First-principles data

We ran HSE06 on TiSnO4 (I-4m2) and found that its calculated bandgap is 4.01 eV.